Computed values

β-ZnMoO₄, (001)-oriented surface, 7.3 Å thick layer by r2SCAN+rVV10 -> E_surf 1.26 J/m2
monoclinic V6C5 in C2/m, (110) surface, 12.5 Å film by HSE06 (remark: doubtful: it includes the strain energy of another functional's geometry) -> E_surf 3.09 J/m2
Y₂CoZn in Fm3̄m, (110)-oriented surface, 12.0 Å thick layer by MACE-MPA-0 (machine-learned potential) -> E_surf 1.01 J/m2
Y₃PdAg₂ in P4/mmm, (110)-oriented surface, 5.0 Å thick layer by HSE06 (remark: doubtful: it includes the strain energy of another functional's geometry) -> E_surf 0.99 J/m2
YRh₂Zn₄ in P4₂/mnm, (100)-oriented surface, 7.4 Å thick layer by BEEF-vdW (remark: doubtful: it includes the strain energy of another functional's geometry) -> E_surf 1.33 J/m2
Sc6SeS5 in C2/m, (010) surface, 11.0 Å film by SevenNet-l3i5 (machine-learned potential) -> E_surf 1.03 J/m2
BaZn in P6₃/mmc, (112̄0)-oriented surface, 11.5 Å thick layer by PBEsol -> E_surf 0.56 J/m2
Ti₈Si in I4/mmm, (100)-oriented surface, 8.6 Å thick layer by PBEsol -> E_surf 2.14 J/m2
Pb₄SnSe₂Te₃ in Imm2, (010)-oriented surface, 12.6 Å thick layer by PBEsol -> E_surf 0.18 J/m2
Ba₂TiMnSe₆ in P3̄m1, (101̄0)-oriented surface, 6.0 Å thick layer by SevenNet-0 (machine-learned potential) (remark: not the ground state) -> E_surf 0.18 J/m2
MnNi3 in I4/mmm, (100) surface, 5.3 Å film by PET-OMat-S (machine-learned potential) -> E_surf 2.33 J/m2
Ca₂HfO₄ in Pbam, (100)-oriented surface, 14.2 Å thick layer by PBEsol -> E_surf 1.47 J/m2
ZrNiSi in P4/nmm, (001)-oriented surface, 6.3 Å thick layer by HSE06 (remark: doubtful: it includes the strain energy of another functional's geometry) -> E_surf 1.76 J/m2
AgSn₂Se₃ in Immm, (010)-oriented surface, 5.7 Å thick layer by r2SCAN -> E_surf 0.21 J/m2
HgGaSbTe in R3m, (112̄0)-oriented surface, 11.1 Å thick layer by MS0 (remark: doubtful: it includes the strain energy of another functional's geometry) -> E_surf 0.32 J/m2
RbCo₃O₆ in C2/m, (010)-oriented surface, 12.6 Å thick layer by PET-OMat-S (machine-learned potential) -> E_surf 0.90 J/m2
ThCd2 in P6/mmm, (11-20) surface, 12.5 Å film by BEEF-vdW (remark: doubtful: it includes the strain energy of another functional's geometry) -> E_surf 0.89 J/m2
Nb₁₁Mo in Cmmm, (010)-oriented surface, 13.8 Å thick layer by HSE03 (remark: doubtful: it includes the strain energy of another functional's geometry) -> E_surf 2.28 J/m2
LaBiO₂Te in I4mm, (100)-oriented surface, 4.0 Å thick layer by HSE03 (remark: doubtful: it includes the strain energy of another functional's geometry) -> E_surf 0.54 J/m2
GaAlNSb in Cc, (010)-oriented surface, 3.7 Å thick layer by LDA (remark: doubtful: it includes the strain energy of another functional's geometry) -> E_surf 0.45 J/m2
RuCoPbO6 in P312, (11-20) surface, 10.1 Å film by PBEsol -> E_surf 0.85 J/m2
Hf₂Pd₃Ag in P4mm, (110)-oriented surface, 4.8 Å thick layer by PBEsol -> E_surf 1.67 J/m2
Nb₄W₃ in R3̄m, (0001)-oriented surface, 19.4 Å thick layer by WC (remark: doubtful: it includes the strain energy of another functional's geometry) -> E_surf 3.51 J/m2
β-MoB in Cmcm, (100) surface, 9.4 Å film by HSE06 (remark: doubtful: it includes the strain energy of another functional's geometry) -> E_surf 4.09 J/m2
ordered Ga₀.₆Al₀.₄As₀.₈Sb₀.₂ in Cm, (010)-oriented surface, 6.1 Å thick layer by HSE06 -> E_surf 0.72 J/m2
ordered AlP₀.₄Sb₀.₆ in I4̄m2, (100)-oriented surface, 4.2 Å thick layer by mBEEF (remark: doubtful: it includes the strain energy of another functional's geometry) -> E_surf 0.57 J/m2
Nb₃IrPt₂ in P4/mmm, (101)-oriented surface, 5.5 Å thick layer by HSE06 (remark: doubtful: it includes the strain energy of another functional's geometry) -> E_surf 2.73 J/m2
PtSnTe in Pca2₁, (100)-oriented surface, 6.5 Å thick layer by r2SCAN -> E_surf 0.74 J/m2
TiPt₅ in Cmmm, (100)-oriented surface, 9.7 Å thick layer by PBEsol -> E_surf 2.47 J/m2
MgZr₃Pt₂PdAl₂ in Amm2, (110)-oriented surface, 5.2 Å thick layer by r2SCAN+SOC (remark: doubtful: it includes the strain energy of another functional's geometry) -> E_surf 1.87 J/m2
Ru₃RhAl₄ in P4/mmm, (110)-oriented surface, 10.5 Å thick layer by PBEsol -> E_surf 2.52 J/m2
LaIr₂SnSb in P4/nmm, (100)-oriented surface, 8.8 Å thick layer by LDA (remark: doubtful: it includes the strain energy of another functional's geometry) -> E_surf 1.21 J/m2